- bare Ta(110), surface Ta atom (bonded to H and 10 Ta, and to Si of the adsorbate; level with the adsorbate-free surface's top heavy atom) beside reacted SiH2I2 (split into SiH (on Ta), H (on Ta) and 2 × I (on Ta)), coverage 0.81 per nm²: r2SCAN ΔSCF on r2SCAN+rVV10 geometries (remark: its lab check passed, but had no case like this; other products may be lower) core-level Ta 4f7/2 binding energy (from the Fermi level, calibrated to one measured line) 21.79 eV, core-level Ta 4f7/2 binding-energy shift (relative to the substrate's own line) 0.22 eV, initial-state part of the Ta 4f7/2 shift (relative to the substrate's own line) 0.19 eV, final-state (screening) part of the Ta 4f7/2 shift (relative to the substrate's own line) 0.03 eV
- bare θ-TaN(0001), ending in Ta, surface Ta atom (bonded to 3 N, and to 2 O of the adsorbate; level with the adsorbate-free surface's top heavy atom; one of 3 alike) beside reacted RuO4 (split into Ru (on Ta) and 4 × O (on Ta)), coverage 1.12 per nm²: r2SCAN ΔSCF on r2SCAN+rVV10 geometries (remark: its lab check passed, but had no case like this; the surface is metastable, as it has a lower form; its calibration, in a metal, may not carry over; other products may be lower) core-level Ta 4f7/2 binding energy (from the Fermi level, calibrated to one measured line) 23.30 eV